Q: What does hybrid DFT (HSE06) give for substitutional germanium on the silicon site in the vicinity of the polar-face 4H-SiC/SiO<sub>2</sub> interface (1.1 Å into the amorphous SiO2 from interface 2, the C face, (000-1), of 4H-SiC against SiO2, at a site bonded to 1 C + 3 O) (remark: one site in one model; shallow levels aren't counted)?
A: The stable charge across the gap of 4H-SiC is 0.00 e.